At the optB88-vdW level, Ga₂Ge₂Se₅ [P3̄m1] shows a near-Fermi-level density of states (DOS, window half-width ≈ 0.2 eV) of 0.135 states/eV per atom. According to PBEsol, B2 AlTi [Pm3̄m] has a near-Fermi-level density of states (DOS, window half-width ≈ 0.2 eV) of 1.167 states/eV per atom, a Fermi-surface average of vF of 2.740 10⁵ m/s, a Drude plasma energy ħω_p averaged over directions of 4.326 eV and a direction-averaged ρλ of 8.260 10⁻¹⁶ Ω m². According to PBEsol, CsCl-type RuSi (remark: doubtful) has a near-Fermi-level density of states (DOS, window half-width ≈ 0.2 eV) of 0.113 states/eV per atom. At the LDA level, As₂Si₄V₃ [C222] shows a near-Fermi-level density of states (DOS, window half-width ≈ 0.2 eV) of 0.401 states/eV per atom. At the PBE level, AlNP₂Sb₂ [P3m1] shows a near-Fermi-level density of states (DOS, window half-width ≈ 0.2 eV) of 0.275 states/eV per atom, a c11 of 93.00 GPa, a c12 of 63.40 GPa, a c13 of 9.42 GPa, a c33 of 22.47 GPa and a c44 of -8.63 GPa. According to PBE, rocksalt CNb [Fm3̄m] (P = 10 GPa) has a near-Fermi-level density of states (DOS, window half-width ≈ 0.2 eV) of 0.357 states/eV per atom, a Fermi-surface average of vF of 8.252 10⁵ m/s and an enthalpy relative to the zinc-blende phase of -752.9 meV atom⁻¹. At the LDA level, the tantalum chromium carbide Ta₂CrC₃ [Immm] shows a near-Fermi-level density of states (DOS, window half-width ≈ 0.2 eV) of 0.543 states/eV per atom, a near-EF spin polarization of 30.07 % and a maximum atom-resolved spin moment of 1.610 μ_B. According to LDA, S₃Te₂Zn₅ [I4/mmm] (fixed Sn₅S₃Te₂ cell) (remark: doubtful: the k-mesh, or the interpolation on it, may be too coarse) has a near-Fermi-level density of states (DOS, window half-width ≈ 0.2 eV) of 0.308 states/eV per atom. At the PBE+D3(BJ) level, Ge₂Se₃Te₃Zn₂ [Cm] (fixed Zn₂Si₂Se₃Te₃ cell) (remark: doubtful) shows a near-Fermi-level density of states (DOS, window half-width ≈ 0.2 eV) of 0.434 states/eV per atom. At the WC level, Ge₂HfSi₂Ta₃ [Pm] (P = 3 GPa) shows a near-Fermi-level density of states (DOS, window half-width ≈ 0.2 eV) of 0.551 states/eV per atom. According to PBE, O₆SW [P4/mmm] (remark: doubtful) has a near-Fermi-level density of states (DOS, window half-width ≈ 0.2 eV) of 0.343 states/eV per atom. According to LDA, GeNiPdSi [Pm] has a near-Fermi-level density of states (DOS, window half-width ≈ 0.2 eV) of 0.287 states/eV per atom. According to SCAN, the magnesium tin arsenide MgSnAs₂ [R3m] (remark: doubtful) has a near-Fermi-level density of states (DOS, window half-width ≈ 0.2 eV) of 0.041 states/eV per atom. At the PBE level, CoNi₂Al₆ intermetallic [P3̄m1] shows a near-Fermi-level density of states (DOS, window half-width ≈ 0.2 eV) of 0.560 states/eV per atom. According to LDA, Ge2SbGaTe5 [P3m1] has a near-Fermi-level density of states (DOS, window half-width ≈ 0.2 eV) of 0.301 states/eV per atom. According to PBEsol, CMoNbSi [R3m] has a near-Fermi-level density of states (DOS, window half-width ≈ 0.2 eV) of 0.857 states/eV per atom and a Fermi-surface average of vF of 3.624 10⁵ m/s. According to PBEsol, AuOSeV [Pmm2] (fixed AgVOSe cell) has a near-Fermi-level density of states (DOS, window half-width ≈ 0.2 eV) of 0.491 states/eV per atom, a Fermi-surface average of vF of 3.530 10⁵ m/s, a near-EF spin polarization of 18.56 % and a maximum atom-resolved spin moment of 1.430 μ_B. At the PBE level, W₃Ag intermetallic [P2/m] (uniaxial strain ε = -2% along [010]) shows a near-Fermi-level density of states (DOS, window half-width ≈ 0.2 eV) of 0.633 states/eV per atom, an E_strained − E_unstrained of 2.484 meV atom⁻¹ and a uniaxial stress (tension positive) of -2.411 GPa. At the PBEsol level, the zirconium titanium vanadium silicide Zr₂TiVSi₄ [Pmm2] (P = 6 GPa) shows a near-Fermi-level density of states (DOS, window half-width ≈ 0.2 eV) of 0.501 states/eV per atom. At the PBEsol level, S₆TeW [R3̄] shows a near-Fermi-level density of states (DOS, window half-width ≈ 0.2 eV) of 0.507 states/eV per atom. According to PBE, AlC₂SnTi₄ [P6̄m2] has a near-Fermi-level density of states (DOS, window half-width ≈ 0.2 eV) of 0.365 states/eV per atom. According to PBE, CsYAg₈ intermetallic [C2/m] (fixed CsYZn₈ cell) has a near-Fermi-level density of states (DOS, window half-width ≈ 0.2 eV) of 0.414 states/eV per atom. According to LDA, TaNbC2 [C2/m] has a near-Fermi-level density of states (DOS, window half-width ≈ 0.2 eV) of 0.343 states/eV per atom. According to vdW-DF-cx, the bismuth niobium carbide BiNbC₂ [P6₃mc] has a near-Fermi-level density of states (DOS, window half-width ≈ 0.2 eV) of 0.192 states/eV per atom. According to WC, CNTaZr [R3m] has a near-Fermi-level density of states (DOS, window half-width ≈ 0.2 eV) of 0.312 states/eV per atom and a Fermi-surface average of vF of 7.306 10⁵ m/s. At the rSCAN level, fcc Ag shows a near-Fermi-level density of states (DOS, window half-width ≈ 0.2 eV) of 0.257 states/eV per atom and a Fermi-surface average of vF of 14.72 10⁵ m/s. According to RPBE, TaAg [Cmmm] (on the lattice of WAg) has a near-Fermi-level density of states (DOS, window half-width ≈ 0.2 eV) of 0.682 states/eV per atom and a Fermi-surface average of vF of 5.796 10⁵ m/s. At the r2SCAN+rVV10 level, β-Sn-type InSb (-0.5% (001) biaxial strain) shows a near-Fermi-level density of states (DOS, window half-width ≈ 0.2 eV) of 0.381 states/eV per atom and a Fermi-surface average of vF of 12.57 10⁵ m/s. At the PBE level, Si3Ge2Sn [P3m1] (+1% uniaxial strain along [0001], other dimensions held) shows a near-Fermi-level density of states (DOS, window half-width ≈ 0.2 eV) of 0.074 states/eV per atom, an E_strained − E_unstrained of 1.033 meV atom⁻¹ and a uniaxial stress (tension positive) of 1.399 GPa. At the LDA level, CuSn₄ intermetallic [Ccce] (-2% (001) biaxial strain) (remark: doubtful) shows a near-Fermi-level density of states (DOS, window half-width ≈ 0.2 eV) of 0.408 states/eV per atom. According to GFN1-xTB (tight binding), Ge7C [Amm2] has a near-Fermi-level density of states (DOS, window half-width ≈ 0.2 eV) of 0.149 states/eV per atom. According to PBE, the tantalum niobium phosphide TaNb₂P₃ [Immm] has a near-Fermi-level density of states (DOS, window half-width ≈ 0.2 eV) of 0.654 states/eV per atom.